PBEsol ΔSCF on r2SCAN+rVV10 geometries run on hydroxylated m-HfO2(-111) with terminal and bridging OH coverages of 2.3 and 2.3 nm⁻², surface Hf atom (bonded to 5 O, and to C of the adsorbate; 1.8 Å below the adsorbate-free surface's top heavy atom) beside intact adsorbed CH2, at a coverage of 0.76/nm² (remark: its lab check passed, but had no case like this; at best metastable, as a reacted form is lower; a bond of the surface opens; less sure for a transition metal in a compound) finished: Hf 4f7/2 CLS relative to the substrate component = -0.22 eV